Calculated properties

We ran DFT-r2SCAN on hexagonal Ga3IrTi2 (P6_3/mmc) and found that its total magnetic moment per atom is 0.00 μ_B/atom.
When monoclinic Ga2Sr3O6 (P2_1/c) is calculated with DFT-HSE06, the total magnetic moment per atom is 0.00 μ_B/atom.
When tetragonal GaCdBO4 (I-4) is calculated with DFT-HSE06, the total magnetic moment per atom is 0.00 μ_B/atom.
When BaGa2O4 (P21) is calculated with DFT-r2SCAN, the total magnetic moment per atom is 0.00 μ_B/atom.
We ran r²SCAN+D4 on tetragonal Ti3Te2 (I4/mmm) and found that its total magnetic moment per atom is 0.00 μ_B/atom.
When tetragonal Cd4MgTe5 (I-4) is calculated with r²SCAN+rVV10, the total magnetic moment per atom is 0.00 μ_B/atom.
When tulameenite (CuPt2Fe) is calculated with DFT-r2SCAN, the total magnetic moment per atom is 0.00 μ_B/atom.
We ran DFT-r2SCAN on triclinic ReW12Sc7O48 (P1) (remark: the magnetic order is undecided) and found that its total magnetic moment per atom is 0.03 μ_B/atom.
When TiNbSbO6 (P-1) is calculated with r²SCANh, the total magnetic moment per atom is 0.00 μ_B/atom.
When hexagonal Pt4LaB (P6/mmm) is calculated with DFT-r2SCAN, the total magnetic moment per atom is 0.00 μ_B/atom.
We ran DFT-r2SCAN on monoclinic Lu2Dy3Se7 (C2/m) (remark: 4f moments left out) and found that its total magnetic moment per atom is 0.00 μ_B/atom.
We ran r²SCAN+rVV10 on Zn2AlO2N (Pca21) and found that its total magnetic moment per atom is 0.00 μ_B/atom.